Computed values

optB88-vdW gives the $\mathrm{Si_{As}}$ defect in orthorhombic SnCdPAs (I2$_{1}$2$_{1}$2$_{1}$, orthorhombic) (1 in 10) a theoretical ε(lowest unoccupied) − ε(highest occupied) of 0.000 eV.
M06-SX gives orthorhombic Bi$_{3}$Sr$_{8}$SbO$_{2}$ (Amm2, orthorhombic) (remark: doubtful: a reported test of magnetic order or of stability may not show what is said of it) a theoretical bandgap of 1.50 eV.
PBEsol gives C substituting for P (site 1 of 2) in MgSb2P2O10 (P1) (1 in 6) (remark: doubtful: it relaxed to a cell whose proportions differ from the given one's by over 8%) a substitution energy of 4.74 eV.
LDA predicts that the neutral $\mathrm{V_{Ge}}$ defect in tetragonal Ni$_{6}$TiGe (P4/mmm, tetragonal) (32-atom cell, from the pure elements) (remark: doubtful: it includes the strain energy of another functional's geometry) has a defect formation enthalpy ΔH$_{f}$ of 3.31 eV.